Task: estimate the HSE06 + transition-state theory with r²SCAN prefactors result for missing oxygen atom in amorphous In-Ga-Zn oxide with In, Ga and Zn in the atomic ratio 3:1:1 (168-atom sample no. 4) (remark: a learned potential made the glass; not checked against measurements; the highest saddle's energy is only estimated).
Answer: log10 of the defect diffusivity in cm²/s, charge +2, 100 °C -17.9, log10 of the defect diffusivity in cm²/s, charge +2, 200 °C -14.4, log10 of the defect diffusivity in cm²/s, charge +2, 300 °C -12.2 and log10 of the defect diffusivity in cm²/s, charge +2, 400 °C -10.7

Q: What does r2SCAN give for an In atom (bonded to 6 O; to 5 O without the defect; 3.28 Å from the defect) at interstitial H (charge -1; as a hydroxyl; nearest metals Zn at 2.6 Å, Zn at 2.7 Å, Zn at 2.8 Å, In at 2.9 Å and In at 3.3 Å) in melt-quenched amorphous InGaZnO4 (quench rate 270 K/ps) (remark: not checked against measurements; a learned potential made the glass; metals trap two of the electrons, and in HSE06 such forms are almost never as stable as charge +1; includes a lasting rearrangement of the glass; without the cell's charged background, about 0.2 eV higher per unit of positive charge; with the core hole its sign may differ)?
A: The In 1s XPS binding energy shift (initial-state approximation) referenced to the mean of all In sites in the defect-free film is 0.32 eV and the initial-state chemical shift of the In 1s XPS binding energy from the same atom's defect-free value is -0.25 eV.

Task: estimate the optB88-vdW//rev-vdW-DF2 result for the splitting of surface-bound SiO into adsorbed oxygen and silicon atoms on Al-terminated CuAl2(001) in the θ phase (remark: the same calculation in rev-vdW-DF2 missed its lab check).
Answer: ETS − EIS, with the adsorbed reactant as initial state 0.49 eV and ETS relative to the gas-phase reactant -2.15 eV

Task: estimate the PBEsol result for the band of the C-H stretch of CH3 bonded to Si (one mode per cell) at the reacting site after the step SiMe3(NMe2) → SiMe3* + NMe2* on clean (0001) face of α-phase Al2O3 (1.4 nm² cell) (remark: the product may have lower forms).
Answer: average bond length for the stretching mode 1.101 Å

Task: estimate the transition-state theory on optB88-vdW//r²SCAN+rVV10 result for MoO2Cl2 adsorbed on a full inhibitor layer of butylamine (bound by BuNH2 → C4H11N*; 1.7 per nm²), less one molecule per cell, on NH2/NH-terminated amorphous Si3N4 (4.3 NH2/nm², 4.3 NH/nm²) (1.16 nm² cell) (remark: not checked against measurements; one patch of a glass that a learned potential made; the slab has a lower form; with estimated vibrations).
Answer: Ea(molecular desorption, 400 °C) in the Arrhenius rate law 1.53 eV, log10 of the molecular desorption rate constant in s⁻¹ at 250 °C 2.5, log10 of the molecular desorption rate constant in s⁻¹ at 400 °C 5.9 and log10 of the molecular desorption rate constant in s⁻¹ at 550 °C 7.9

Task: estimate the transition-state theory on r²SCAN+rVV10 result for the reaction MoCp2H2 → C10H11Mo* + H* (by C-H scission; MoCp2H2 = bis(cyclopentadienyl)dihydridomolybdenum) at a full inhibitor layer of acetic acid (bound by AcOH → C2H3O* + O* + ½ H2; 3.9 per nm²), less one molecule per cell, on bare Mo(110) slab (1.54 nm² cell, gas at 10 Pa) (remark: not checked against measurements; the inhibitors move aside, over an unknown barrier; with estimated vibrations).
Answer: log10 A (s⁻¹), reaction from the adsorbed state, 250 °C 13.4 and lg(k/s⁻¹) for the reaction starting from the adsorbed state, 250 °C -1.9

Q: What does r²SCAN+rVV10 give for a 2-atom Mo cluster on α-cristobalite SiO2(101) with 4.9 single silanols per nm² (remark: this method missed its lab check; reactions weren't searched for, so a lower one may exist)?
A: The energy of the configuration with broken surface bonds relative to the lowest-energy intact one is -1.85 eV.

Task: estimate the optB88-vdW//rev-vdW-DF2 result for CH3C(N)NC(ads) → CH3CN(ads) + CN(ads) on Ir(111) (remark: not checked against measurements).
Answer: reaction energy at infinite separation of the adsorbed species 0.46 eV

Q: What does HSE06 give for a Sb atom occupying a Ga lattice site in ZB GaAs (charge +1, 1 unpaired electron) (remark: from a small supercell, whose images affect the defect strongly)?
A: The on-site IFC of Sb (isotropic) is 10.0 eV/Å².

Task: estimate the r²SCAN+rVV10 result for lone Ni atom on a substrate-free h-BN monolayer with a four-atom hole left by taking out one N and its three nearest neighbours (where it lands) (remark: this method missed its lab check).
Answer: atom-to-midplane distance of the sheet 0.02 Å

Task: estimate the RPBE//r²SCAN+rVV10 result for the reaction H2S(g) → S(surface) + H2(g) on RuAl(110) slab, initially bare, with S surface coverage of 12.0 atoms per square nanometre (1.00 nm² cell) (remark: r2SCAN+rVV10 missed its lab check; a rebuilt layer, which a real surface needn't reach; r2SCAN+rVV10's magnetism here may be an artefact).
Answer: integral reaction energy at this coverage, averaged from zero coverage -0.91 eV

Q: What does scalar-relativistic r²SCAN give for a two-atom system of uncharged Br and Ba in free space (lowest electronic state found)?
A: The ε_HOMO(R = 2.2 Å) is -2.80 eV and the ε_HOMO(R = 2.4 Å) is -2.93 eV.